Computed values

[PBEsol on r2SCAN+rVV10 geometries] rutile-structured TiO2 with Ti-site co-substitution of 1 La and 1 P per 16-f.u. supercell, stress-free P1 cell, most stable atomic arrangement found, axes from the ideal rutile unit cell (a ≤ b) (remark: not checked against measurements; the rutile cell is partly reconstructed; the rutile cell can't hold a distortion that may lower it): mean La Born charge Z* parallel to a = 4.01 e, mean Born effective charge Z*_bb of La = 4.25 e, average dynamical effective charge of lanthanum in the c direction = 5.41 e, mean O Born charge Z* parallel to a = -2.70 e, mean Born effective charge Z*_bb of O = -2.76 e, average dynamical effective charge of oxygen in the c direction = -3.19 e